Calculated properties

1. adsorbate-free α-quartz SiO₂(0001) closed by ≡Si-O-Si≡ bridges, band of the rock of CH3 bonded to N (mixed with the antisymmetric deformation of CH3 bonded to N; the highest in wavenumber of 4 such; one mode per cell) at the reacting site after the step SiMe3(NMe2) → SiMe3* + NMe2*, in-plane cell area of 1.4 nm²: rev-vdW-DF2 (remark: not checked against measurements; the product may have lower forms) infrared intensity (per cell, field normal to the surface) 21 km/mol
2. a-InGaZnO₄ (6.9 OH/nm²), band of the rock of SiH2 bonded to two O (mixed with the skeletal bend at SiH2 bonded to two O; one mode per cell) at the reacting site after the step O-H* + O-SiH2(NEt2)* → (O)2SiH2* + HNEt2 (earlier: SiH2(NEt2)2 binds at O-H and loses NEt2 as HNEt2), in-plane cell area of 1.2 nm²: PBEsol (remark: not checked against measurements; one small patch, and a learned potential made the glass; the product may have lower forms; rough, from few k-points) infrared intensity (per cell, summed over both in-plane directions) 140 km/mol
3. Al₂O₃(0001) (α phase, bare surface), band of the Hf-Cl stretch of Cl bonded to Hf (mixed with the motion of the slab's own bonds; 2 modes per cell) at the reacting site before the step HfCl3* → HfCl2* + Cl* (earlier: HfCl4 dissociates at its bond to Cl), in-plane cell area of 1.4 nm²: PBEsol (remark: not checked against measurements; other bonds also changed, which the equation doesn't show; less sure, as it couples to atoms that were held) infrared intensity (per cell, field normal to the surface) 27 km/mol
4. β-Si3N4(0001) with 6.0 NH2 and 6.0 NH per nm², band of the symmetric Si-N stretch of NH bonded to two Si (mixed with the rock of CH3 bonded to Si; symmetric Si-C stretch of CH3 bonded to Si; one mode per cell) at the reacting site after the step N-H* + SiMe3Cl → N-SiMe2Cl* + CH4, 1.5 nm² cell: HSE06-D3(BJ) (remark: not checked against measurements; the product may have lower forms; less sure, as it couples to atoms that were held) infrared intensity (per cell, field normal to the surface) 6.1 km/mol
5. bare W(110), band of the symmetric W-C stretch of C bonded to Mo, O and three W (mixed with the skeletal bend at C bonded to Mo, O and three W; the lower in wavenumber of 2 such; one mode per cell) at the reacting site after the step Mo(CO)6 → Mo(CO)5* + CO*, 1.1 nm² cell: PBEsol (remark: not checked against measurements; the product may have lower forms) infrared intensity (per cell, field normal to the surface) 4.9 km/mol
6. (101̄0) surface of AlN with one NH₂ group bonded to each outermost aluminum and one hydrogen atom to each outermost nitrogen, band of the rock of CH3 bonded to C (mixed with the rock of CH2 bonded to C and N; the lower in wavenumber of 2 such; 2 modes per cell) at the reacting site after the step N-H* + Hf(NEtMe)4 → N-Hf(NEtMe)3* + HNEtMe, in-plane cell area of 0.9 nm²: rev-vdW-DF2 (remark: not checked against measurements; the product may have lower forms) infrared intensity (per cell, field normal to the surface) 8.0 km/mol
7. otherwise H-covered Si(001)-2×1, band of the Si-Si stretch of SiH3 bonded to Si (mixed with the motion of the slab's own bonds; one mode per cell) at the reacting site after the step Si2H6(g) → SiH3* + SiH3* (at the two atoms of one dimer (bare Si and bare C)), 2.4 nm² cell: r²SCAN+rVV10 (remark: not checked against measurements; the product may have lower forms; less sure, as it couples to atoms that were held) infrared intensity (per cell, field normal to the surface) 0.4 km/mol
8. adsorbate-free Al(111), band of the rock of CH2 bonded to C and Ru (mixed with the rock of CH3 bonded to C; twist of CH2 bonded to C and Ru; the lower in wavenumber of 2 such; one mode per cell) at the reacting site after the step Ru(dmbd)(CO)3 → Ru(dmbd)(CO)2* + CO* (dmbd = 2,3-dimethylbutadiene), in-plane cell area of 1.1 nm²: r²SCAN+rVV10 (remark: not checked against measurements; the product may have lower forms) infrared intensity (per cell, field normal to the surface) 0.2 km/mol
9. 4H-SiC(0001), with one OH on each top Si atom, band of the bend of OH bonded to Si (5 modes per cell) at the reacting site after the step O-H* + MoO2Cl2 → O-MoO2Cl* + HCl, 1.0 nm² cell: r²SCAN+rVV10 (remark: not checked against measurements; an idealized termination; the product may have lower forms) infrared intensity (per cell, field normal to the surface) 140 km/mol
10. a-HfO₂ (6.7 OH/nm²), band of the Hf-O stretch of OH bonded to Hf (2 modes per cell), in-plane cell area of 1.2 nm²: r²SCAN+rVV10 (remark: not checked against measurements; one small patch, and a learned potential made the glass) infrared intensity (per cell, field normal to the surface) 47 km/mol
11. clean (100) face of germanium with p(2×2)-ordered buckled dimers, band of the rock of CH3 bonded to N (mixed with the rock of CH3 bonded to C; N-C stretch of CH2 bonded to C and N; the higher in wavenumber of 2 such; 6 modes per cell) at the reacting site after the step Hf(NEtMe)4 → Hf(NEtMe)3* + NEtMe*, in-plane cell area of 1.3 nm²: PBEsol (remark: not checked against measurements; another conformer than in r2SCAN+rVV10; the product may have lower forms) infrared intensity (per cell, field normal to the surface) 22 km/mol
12. Ru(0001)-(2×2)-O (hcp hollow, 1/4 ML), band of the antisymmetric C-H stretch of CH3 bonded to Ru (2 modes per cell) at the reacting site after the step Pt(MeCp)Me3 → Pt(MeCp)Me2* + Me*, in-plane cell area of 1.0 nm²: r²SCAN+rVV10 (remark: not checked against measurements; the product may have lower forms) infrared intensity (per cell, field normal to the surface) 0.9 km/mol
13. Ir(111), with a quarter layer of O in fcc hollows (2×2), band of the bend of CH bonded to two C and Ir (the 6th highest in wavenumber of 6 such; 3 modes per cell) at the reacting site after the step RuCp2 → Ru(C5H5)* + C5H5*, 1.0 nm² cell: PBEsol (remark: not checked against measurements; the product may have lower forms) infrared intensity (per cell, field normal to the surface) 5.9 km/mol
14. adsorbate-free Mo(110), band of the symmetric stretch of H bonded to Mo and Si (mixed with the antisymmetric stretch of H bonded to Mo and Si; 4 modes per cell) at the reacting site after the step Si2H6 → SiH3* + SiH3*, in-plane cell area of 1.1 nm²: r²SCAN+rVV10 (remark: not checked against measurements; the product may have lower forms) infrared intensity (per cell, field normal to the surface) 34 km/mol
15. adsorbate-free Ta(110), band of the bend of CH bonded to two C and Ta (the lower in wavenumber of 2 such; one mode per cell) at the reacting site after the step RuCp2 → Ru(C5H5)* + C5H5*, in-plane cell area of 1.2 nm²: rev-vdW-DF2 (remark: not checked against measurements; the product may have lower forms) infrared intensity (per cell, field normal to the surface) 1.0 km/mol
16. hydroxylated hexagonal La₂O₃(0001) surface with 10.0 OH/nm², band of the antisymmetric C-H stretch of CH3 bonded to Si (6 modes per cell) at the reacting site after the step O-H* + SiMe3(NMe2) → O-SiMe3* + HNMe2, in-plane cell area of 1.2 nm²: PBEsol (remark: not checked against measurements; one of several forms of this termination; the product may have lower forms) infrared intensity (per cell, field normal to the surface) 20 km/mol